Calculated properties

low-density a-InGaZnO$_4$ model with ρ = 4.75 g·cm⁻³, H atom (of a hydroxyl; nearest O at 0.980 and 2.08 Å; its O has In at 2.22 Å (which has 5 O), In at 2.27 Å (5 O), In at 2.33 Å (5 O)) at an O vacancy holding two H (charge +2; as one H on metal and a hydroxyl; the missing O was bonded to 2 In, 1 Ga and 1 Zn; nearest metals Ga at 1.9 Å, In at 2.2 Å, In at 2.6 Å, Zn at 2.6 Å and Zn at 3.5 Å) / HSE06 on r2SCAN geometries (remark: such values missed their lab check, which had only other elements; a learned potential made the glass) / quadrupole coupling C_Q of ²H 0.258 MHz / field-gradient asymmetry η 0.07